Calculated properties

Crystal & Symmetry & Case & Method & Result \\
\hline
Hf$_{2}$VIn & P4/mmm & - & N12 & density of states N(E) averaged over approximately E$_{F}$ ± 0.2 eV 1.059 states/eV per atom; Fermi velocity averaged over the Fermi surface 2.881 10⁵ m/s; polycrystalline shear modulus in the Voigt-Reuss-Hill approximation 53.46 GPa; modulus of elasticity (Hill average) 139.8 GPa; c$_{11}$ 170.7 GPa; c$_{12}$ 104.2 GPa \\
Rb$_{2}$CuNiCl$_{6}$ & P$\bar{3}$m1 & +1% biaxial strain in the (0001) plane & HSE06 & largest on-site spin moment 1.648 μB \\
Ba$_{3}$Sr$_{3}$Pb$_{2}$SbGe$_{3}$ & C2 & +2% biaxial strain in the (010) plane & r²SCAN+SOC & density of states N(E) averaged over approximately E$_{F}$ ± 0.4 eV 0.509 states/eV per atom \\
Co$_{2}$Pt$_{2}$NiAl$_{5}$ & Amm2 & +2.4% uniaxial strain along [010] & PBEsol & density of states N(E) averaged over approximately E$_{F}$ ± 0.2 eV 0.480 states/eV per atom; spin polarization near E$_{F}$ 6.39 %; strain energy per atom 1.713 meV per atom; uniaxial stress (+ tensile, − compressive) 2.225 GPa \\
FeIr2Zn & P4/mmm & +2% biaxial strain in the (001) plane & PBEsol & lattice constant a 2.770 angstrom; lattice constant c 6.928 angstrom; mass per unit volume 15.80 g/cm3; ⟨d$_{NN}$⟩ 2.586 angstrom; shortest Zn–neighbor distance in the first coordination shell 2.674 angstrom; distance from Zn to its farthest first-shell neighbor 2.770 angstrom \\
YNi$_{2}$In & P6$_{3}$/mmc & - & SCAN & density of states N(E) averaged over approximately E$_{F}$ ± 0.2 eV 0.668 states/eV per atom \\
PuOs$_{2}$Si$_{2}$ & I4/mmm & - & r2SCAN & cell volume per atom 17.0 Å³ per atom \\
In3Ga5C6 & Pm & - & r2SCAN & density of states N(E) averaged over approximately E$_{F}$ ± 0.4 eV 0.064 states/eV per atom \\